Computed values

Within PBEsol, Co₂YP₂ (space group #129) (at the lattice parameters of YRh₂P₂) is found to have a mean density of states in a window of roughly ±0.2 eV centred on EF of 0.582 states/eV per atom, a spin polarisation near the Fermi level of 4.73 % and a highest spin magnetic moment among all atomic sites of 0.699 μB.
RbIrPO6 (space group P312) was studied in MACE-MPA-0 (machine-learned potential), where its Hill shear modulus equals 21.39 GPa, its Hill-averaged Young's modulus equals 57.78 GPa, its elastic stiffness constant C11 equals 147.2 GPa, its elastic stiffness constant C12 equals 88.64 GPa, its elastic stiffness constant C13 equals 18.49 GPa and its elastic stiffness constant C33 equals 86.36 GPa.
PbRaCl₆ (space group #148) was studied in PET-MAD-S 1.6 (machine-learned potential), where its Hill shear modulus equals 9.43 GPa, its Hill-averaged Young's modulus equals 24.34 GPa, its elastic stiffness constant C11 equals 24.95 GPa, its elastic stiffness constant C12 equals 9.17 GPa, its elastic stiffness constant C13 equals 16.90 GPa and its elastic stiffness constant C33 equals 59.83 GPa.
PbSn₂Ti₃Zr₃ (space group #189) was studied in r2SCAN, where its mean density of states in a window of roughly ±0.2 eV centred on EF equals 0.615 states/eV per atom.
Within PBEsol, lithium indate (space group #166) is found to have a me* of 0.32 mₑ.
Fe₄ReV (space group #216) was studied in r2SCAN, where its mean density of states in a window of roughly ±0.2 eV centred on EF equals 0.944 states/eV per atom, its spin polarisation near the Fermi level equals -1.11 % and its highest spin magnetic moment among all atomic sites equals 2.656 μB.
Within HSE06+D3, W2TiS5Te (space group Cm) (+0.5% biaxial strain in the (001) plane) is found to have an a-axis lattice constant of 16.14 Å, a length of lattice vector b of 3.263 Å, a lattice parameter c of 7.451 Å, a ρ_calc of 6.508 g/cm3, a mean nearest-neighbour (NN) spacing of 2.417 Å and a shortest Te–neighbor distance in the first coordination shell of 2.715 Å.
Co₂UGe₂ (space group #139) was studied in HSE06, where its calculated bandgap energy equals 0.00 eV. Measurements on it find a band gap of 0 eV (LT, ThCr2Si2 type, a metal, no gap).